DFT results

Task: estimate the HSEsol result for rutile MgF₂ (P4₂/mnm) (remark: the highest of several in any direction).
Answer: wavenumber of the LO mode at the zone centre 630 cm⁻¹